Within derived from displacements and Berry phases for the dielectric response (r²SCAN+U), Na2NiTiO4 (P2/c) is found to have a lowest polar vibration of 157 cm⁻¹.

Within derived from displacements and Berry phases for the dielectric response (r²SCAN+U), copper titanate (CuTiO₃) (C2/m) is found to have a lowest polar vibration of 148 cm⁻¹.

GeMnO₅Ti (Pnma) was studied in derived from displacements and Berry phases for the dielectric response (r²SCAN+U), where its lowest polar vibration equals 72 cm⁻¹.